Formula & Symmetry & System & Theory & Cell volume per atom [Å3/atom] \\
\hline
SrSbNO$_{2}$ & Ima2 & - & MACE-MPA-0+D3(BJ) (machine-learned potential) & 13 \\
Gd$_{3}$NiAg$_{2}$ & P4/mmm & - & HSE06 hybrid DFT & 23 \\
Mo$_{2}$SSe$_{2}$Te & Pm & +1% biaxial strain in the (001) plane & DFT-LDA & 20 \\
In$_{2}$Ga$_{2}$AlP$_{5}$ & R3m & - & DFT-LDA & 22 \\
Pt4AgTiCu4 & Pmmm & -3% biaxial strain in the (100) plane & HSE06 hybrid DFT & 14 \\
Sn2O3 & C2/m & +2% biaxial strain in the (001) plane & DFT-LDA & 15 \\
PdIn$_{2}$ & Fm-3m & - & SevenNet-l3i5 (machine-learned potential) & 23 \\
In$_{4}$N$_{2}$PAs & I-4 & +3% biaxial strain in the (001) plane & HSE06 hybrid DFT & 21 \\
Co$_{2}$RhAl$_{3}$ & Cmmm & - & r2SCAN+rVV10 & 12 \\
Cs2ZrBr5I & I4mm & +0.8% biaxial strain in the (100) plane & DFT (PBEsol) & 37 \\
Si$_{4}$CGe$_{3}$ & Amm2 & - & r2SCAN meta-GGA & 18 \\
RuIn$_{3}$ & P4$_{2}$/mnm & +2.4% biaxial strain in the (110) plane & DFT (PBEsol) & 23 \\
Zr$_{2}$Ta$_{3}$Ir & R-3m & - & MS-PBEl & 19 \\
Au2Al2Se3Te & C2 & - & PET-OMAD-S (machine-learned potential) & 25 \\
TiSn$_{3}$S$_{8}$ & P2/m & - & DFT-LDA & 20 \\
PbHg3SeTe3 & R3m & - & HSE06 hybrid DFT & 37 \\
InGaSe$_{2}$I$_{2}$ & Cm & +1.5% biaxial strain in the (010) plane & PET-OMat-S+D3(BJ) (machine-learned potential) & 33 \\
CuHg$_{2}$InSe$_{4}$ & I-4 & - & HSE06 hybrid DFT & 27 \\
La$_{2}$AgAu$_{3}$Si$_{4}$ & C222 & - & r2SCAN meta-GGA & 20 \\
LuZnGa$_{2}$ & P4/mmm & - & HSE06 hybrid DFT & 18 \\
In$_{6}$PSb$_{5}$ & C222 & at 0.5 GPa & r2SCAN meta-GGA & 33 \\
CaAuZn2Sn & Fmm2 & - & HISS+SOC & 22 \\
hexagonal MnCoGe & P63/mmc & - & r2SCAN meta-GGA & 13 \\
Sn$_{4}$Se$_{3}$Te & R-3m & - & optB88-vdW & 30 \\
TaNb$_{2}$CN$_{2}$ & Cm & - & PET-OMat-S (machine-learned potential) & 11 \\
TaRu$_{3}$ & Pm-3m & - & optPBE-vdW & 15 \\
Ca2AuO2Br & R-3m & - & MACE-MPA-0 (machine-learned potential) & 20 \\
VMnAl$_{2}$ & F-43m & - & DFT-LDA & 12 \\
B$_{5}$N$_{2}$As$_{3}$ & R3m & at 3 GPa & DFT (PBEsol) & 10 \\
Ti$_{2}$NSb & P6$_{3}$/mmc & - & PET-OMat-S (machine-learned potential) & 15 \\
Ag2HgGeTe4 & I-42m & +1% biaxial strain in the (100) plane & rev-vdW-DF2 & 34 \\
TaTiVCu & Ama2 & - & r2SCAN meta-GGA & 15 \\